First-principles data

formula, space group, system, functional, result
V3SeS3, Cm, -, MACE-MPA-0 (machine-learned potential), isotropic aggregate VS 3.419 km/s; elastic Debye temperature θD 444.0 K
Na2Li2SrP2, R-3m, "neutral P vacancy, 49-atom cell", HSE06, largest single-site spin moment (m_max) 0.015 μB